At the DFT-r2SCAN level, SrHgF4 in No. 123 shows a hole mass (in the ab plane) of 3.3 m_e and a hole mass (along c) of 7.9 m_e.
At the r2SCAN+rVV10 level, K2Ce2MgSe6 in No. 12 shows a hole mass (along b) of 1.8 m_e, a hole mass (at 4° from a) of 2.1 m_e and a hole mass (at 4° from the normal to the ab plane) of 14 m_e.
According to DFT-r2SCAN, FeSeS in P2/m has a hole mass (at 23° from [10−1]) of 0.55 m_e, a hole mass (at 12° from [101]) of 1.2 m_e and a hole mass (along b) of 1.3 m_e.
At the r2SCAN+U level, MgMn5O8 in No. 119 shows a hole mass (in the ab plane) of 7.1 m_e and a hole mass (along c) of 1.9 m_e.
At the r2SCAN+rVV10 level, Cs3SbS4·H2O in P21/c shows a hole mass (at 4° from a) of 12 m_e, a hole mass (along b) of 14 m_e and a hole mass (at 4° from the normal to the ab plane) of 32 m_e.
At the r2SCAN+U+rVV10 level, RbZn2MnCl8 in No. 2 shows a hole mass (at 21° from the normal to the bc plane) of 2.4 m_e, a hole mass (at 19° from b) of 3.2 m_e and a hole mass (at 14° from [1−11]) of 5.5 m_e.
According to DFT-r2SCAN, Cu3PO4 in No. 164 has a hole mass (in the ab plane) of 2.5 m_e and a hole mass (along c) of 40 m_e.
According to r2SCAN+rVV10, Sr3P2 in P-3m1 has a hole mass (in the ab plane) of 1.8 m_e and a hole mass (along c) of 0.24 m_e.
According to r2SCAN+rVV10, LiI·H2O in Pmma has a hole mass (along a) of 0.61 m_e, a hole mass (along c) of 0.73 m_e and a hole mass (along b) of 3.1 m_e.
According to DFT-r2SCAN, CdPdNpO6 in No. 163 has a hole mass (in the ab plane) of 32 m_e.
According to r2SCAN+U, BaEr2CoO5 in No. 62 has a hole mass (along a) of 28 m_e and a hole mass (along b) of 43 m_e.
According to DFT-r2SCAN, LiScOS in No. 14 has a hole mass (at 2° from [10−1]) of 0.62 m_e, a hole mass (along b) of 2.1 m_e and a hole mass (along [101]) of 5.4 m_e.
According to DFT-r2SCAN, Bi3TiNbO9 in No. 4 has a hole mass (along a) of 1.6 m_e and a hole mass (along b) of 4.3 m_e.
According to r2SCAN+rVV10, Pb2Cu10O4(SeO3)4Cl7 in No. 8 has a hole mass (along b) of 1.6 m_e and a hole mass (along c) of 9.3 m_e.
At the DFT-r2SCAN level, Sr2UVS6 in No. 2 shows a hole mass (at 10° from the normal to the bc plane) of 1.1 m_e, a hole mass (at 16° from [01−1]) of 1.4 m_e and a hole mass (at 13° from [011]) of 3.8 m_e.
At the DFT-r2SCAN level, Ba2NpHfO6 in C2/m shows a hole mass (along b) of 8.7 m_e and a hole mass (along a) of 8.7 m_e.
At the DFT-r2SCAN level, Sr2MgGe2O7 melilite shows a hole mass (in the ab plane) of 15 m_e and a hole mass (along c) of 5.3 m_e.
At the DFT-r2SCAN level, GaSnF5 in No. 71 shows a hole mass (along a) of 0.95 m_e, a hole mass (along c) of 3.2 m_e and a hole mass (along b) of 12 m_e.
At the r2SCAN+rVV10 level, LiPb2InBr6 in No. 146 shows a hole mass (in the ab plane) of 5.3 m_e and a hole mass (along c) of 2.0 m_e.
At the DFT-r2SCAN level, Pr3NbO7 in No. 63 shows a hole mass (along b) of 1.1 m_e, a hole mass (along a) of 2.5 m_e and a hole mass (along c) of 5.3 m_e.
At the r2SCAN+U level, Cs3UBr2Cl6 in C2/m shows a hole mass (along a) of 26 m_e, a hole mass (along b) of 30 m_e and a hole mass (along c) of 35 m_e.
At the DFT-r2SCAN level, K4OsO6 in No. 167 shows a hole mass (in the ab plane) of 21 m_e and a hole mass (along c) of 28 m_e.
At the r2SCAN+rVV10 level, CsRbHfSe3 in No. 15 shows a hole mass (at 18° from c) of 0.64 m_e, a hole mass (at 18° from the normal to the bc plane) of 1.6 m_e and a hole mass (along b) of 28 m_e.
According to DFT-r2SCAN, ferroelectric RDP (RbH2PO4) has a hole mass (along b) of 7.8 m_e, a hole mass (along c) of 11 m_e and a hole mass (along a) of 42 m_e.